Crystal, Case, Theory, Remark, Result
"HCl/hydroxylated m-ZrO₂(001), θ(HCl) = 5.6 nm⁻², bridging OH before adsorption 7.5 nm⁻²", 1.07 nm² cell, r2SCAN+rVV10, "a rebuilt layer, which a real surface needn't reach", "avg. Bader partial charge, added Cl on 1 Zr -0.71 e; average Cl–Zr bond length of added Cl bonded to 1 Zr 2.637 Å"
"fluorinated MgO(111) holding 13.1 bridging F and 2.2 adsorbed HF, both per nm²", 0.92 nm² cell, r2SCAN+rVV10, -, "avg. Bader partial charge, added F on 1 H -0.76 e; average F–H bond length of added F bonded to 1 H 0.937 Å"
initially bare 4H-SiC(112̄0) slab + 14.9 Br nm⁻², 1.07 nm² cell, r2SCAN+rVV10, "a rebuilt layer, which a real surface needn't reach", "avg. Bader partial charge, added Br on 1 Si -0.68 e; average Br–Si bond length of added Br bonded to 1 Si 2.215 Å"
hexagonal La₂O₃(0001) with 0.8 HF nm⁻² adsorbed on the initially clean surface, 1.20 nm² cell, r2SCAN+rVV10, "a rebuilt layer, which a real surface needn't reach", "avg. Bader partial charge, added H on 1 O 0.54 e; average H–O bond length of added H bonded to 1 O 0.961 Å"
"SrO-terminated tetragonal SrTiO₃ (001), originally clean, after adsorbing 7.4 HCl per square nanometre", 1.21 nm² cell, r2SCAN+rVV10, "a rebuilt layer, which a real surface needn't reach", "mean net Bader charge on added Cl coordinated to 2 Sr and lying more than 0.6 Å below at least one of them -0.81 e; average d(Cl–Sr) (added Cl bound to 2 Sr, one or more of which sit over 0.6 Å above it) 2.873 Å"
"fluorinated anatase TiO2(101), with 5.2 terminal F and 5.2 bridging F per nm², after replacing 5.2 O per nm² by 2 F each", 1.16 nm² cell, r2SCAN+rVV10, "a rebuilt layer, which a real surface needn't reach", "avg. Bader partial charge, added F on 2 Ti -0.71 e; average F–Ti bond length of added F bonded to 2 Ti 1.992 Å"
hydroxylated bixbyite Y₂O₃(111) slab with 3.1 OH_br per nm² plus 3.1 adsorbed HCl per nm², 1.94 nm² cell, r2SCAN+rVV10, "a rebuilt layer, which a real surface needn't reach", "avg. Bader partial charge, added Cl on 3 Y -0.81 e; average Cl–Y bond length of added Cl bonded to 3 Y 2.920 Å"
N/InP(110) with 2.7 N atoms nm⁻² adsorbed on the originally clean surface, 1.47 nm² cell, r2SCAN+rVV10, "a rebuilt layer, which a real surface needn't reach", "mean Bader charge (added N bonded to 2 In and 1 P, with at least one of those over 0.6 Å above it) -1.84 e; mean N-In bond length (added N bonded to 2 In and 1 P, with at least one of those over 0.6 Å above it) 2.205 Å; mean N-P bond length (added N bonded to 2 In and 1 P, with at least one of those over 0.6 Å above it) 1.582 Å"
"diamond(100)-(2×1) surface with H on both atoms of every dimer, one each, following adsorption of 3.0 HF per nm²", 1.01 nm² cell, r2SCAN+rVV10, "a rebuilt layer, which a real surface needn't reach", "avg. Bader partial charge, added F on 1 H -0.77 e; average F–H bond length of added F bonded to 1 H 0.946 Å"
"initially bare m-WO₃(001) at an oxygen replacement density of 3.7 nm⁻², with 2 Br taking the place of each O", 1.08 nm² cell, r2SCAN+rVV10, -, "avg. Bader partial charge, added Br on 1 W -0.38 e; average Br–W bond length of added Br bonded to 1 W 2.476 Å"
"W(110) surface carrying 14.2 adsorbed bromine atoms per nm², with no termination before adsorption", 0.85 nm² cell, r2SCAN+rVV10, "a rebuilt layer, which a real surface needn't reach", "avg. Bader partial charge, added Br on 1 W -0.46 e; average Br–W bond length of added Br bonded to 1 W 2.499 Å"
"GaN(101̄0) with NH₂ singly capping each uppermost Ga and H singly capping each uppermost N, at an adsorbed HCl loading of 8.1 per nm²", 0.99 nm² cell, r2SCAN+rVV10, -, mean Bader charge (added Cl held by hydrogen bonds alone) -0.78 e
"Cl/β-Si₃N₄(0001) (reconstructed, no other adsorbates, Cl coverage 5.3 nm⁻²)", 1.50 nm² cell, r2SCAN+rVV10, "a rebuilt layer, which a real surface needn't reach", "avg. Bader partial charge, added Cl on 1 Si -0.78 e; average Cl–Si bond length of added Cl bonded to 1 Si 2.037 Å"
"initially bare Rh(111), after adsorbing 24.1 H per nm²", 0.75 nm² cell, r2SCAN+rVV10, "a rebuilt layer, which a real surface needn't reach; r2SCAN+rVV10's magnetism here may be an artefact", "avg. Bader partial charge, added H on 3 Rh -0.14 e; average H–Rh bond length of added H bonded to 3 Rh 1.820 Å"
initially bare a-HfO₂ with 5.0 HBr adsorbed per nm², 1.20 nm² cell, r2SCAN+rVV10, "a rebuilt layer, which a real surface needn't reach; one patch of a glass that a learned potential made", "avg. Bader partial charge, added Br on 2 Hf -0.65 e; average Br–Hf bond length of added Br bonded to 2 Hf 2.788 Å"
pristine rutile GeO₂(110) after adsorption of 8.4 HCl/nm², 1.07 nm² cell, r2SCAN+rVV10, sensitive to the slab's thickness, "avg. Bader partial charge, added H on 1 O 0.64 e; average H–O bond length of added H bonded to 1 O 1.009 Å"
"Ge(111), with one H on each top Ge atom, after adsorbing 1.6 HF per nm²", 1.25 nm² cell, r2SCAN+rVV10, "a rebuilt layer, which a real surface needn't reach", "avg. Bader partial charge, added F on 1 H -0.79 e; average F–H bond length of added F bonded to 1 H 0.947 Å"
"AlN(0001), with NH2 on three in four of the top Al atoms and NH3 on the rest, after adsorbing 4.0 HCl per nm²", 1.00 nm² cell, r2SCAN+rVV10, the polar slab has an unscreened field, mean Bader charge (added Cl held by hydrogen bonds alone) -0.78 e
"I adsorbed on clean Si(111)-2×2 (adatom and rest-atom structure), 2.6 atoms/nm²", 1.53 nm² cell, r2SCAN+rVV10, "a rebuilt layer, which a real surface needn't reach", "avg. Bader partial charge, added I on 1 Si -0.53 e; average I–Si bond length of added I bonded to 1 Si 2.477 Å"
reconstructed clean C54-TiSi₂(001) after adsorption of 7.7 N per nm², 1.57 nm² cell, r2SCAN+rVV10, "a rebuilt layer, which a real surface needn't reach", Bader charge averaged over added N bonded to 2 Si and 1 Ti -2.15 e; average N–Ti bond distance of added N atoms bonded to 2 Si and 1 Ti 1.995 Å; mean N–Si distance for added N bonded to 2 Si and 1 Ti 1.717 Å
single-layer MoS₂ after substitution of 2 O for each of 2.9 S atoms per nm², 1.40 nm² cell, r2SCAN+rVV10, "a rebuilt layer, which a real surface needn't reach; this coverage is unstable against its neighbours, or a lower structure was missed", "mean net Bader charge on added O coordinated to 3 Mo and lying more than 0.6 Å below at least one of them -1.12 e; average d(O–Mo) (added O bound to 3 Mo, one or more of which sit over 0.6 Å above it) 2.074 Å"
"amorphous Si₂N₂O (1.7 NH₂, 3.4 OH, 3.4 NH per nm²) with 0.8 HF per nm² adsorbed", 1.18 nm² cell, r2SCAN+rVV10, "a rebuilt layer, which a real surface needn't reach; one patch of a glass that a learned potential made; the starting surface has a lower form", "avg. Bader partial charge, added F on 1 Si -0.88 e; average F–Si bond length of added F bonded to 1 Si 1.600 Å"
initially bare a-Al₂O₃ with 9.9 HBr adsorbed per nm², 1.11 nm² cell, r2SCAN+rVV10, "a rebuilt layer, which a real surface needn't reach; one patch of a glass that a learned potential made", "avg. Bader partial charge, added H on 1 O 0.62 e; average H–O bond length of added H bonded to 1 O 0.976 Å"